Calculated properties

1. wurtzite ZnS with Cd on 16.7% of the cation sites, stress-free, one quasi-random Zn40Cd8S48 cell, uniform polarization reversal through the layered hexagonal structure: r2SCAN+rVV10 mean travel of the anions relative to the cations 1.583 Å, effective charge of an anion over its travel -1.98 e
2. Hf0.5Zr0.5O2 in space group Pca2₁ (No. 29), (101) film at +1% biaxial strain, one quasi-random Hf16Zr16O64 cell, uniform polarization reversal with the polar and spacer layers swapping roles: r2SCAN+rVV10 mean travel of the anions relative to the cations 0.556 Å, effective charge of an anion over its travel -1.95 e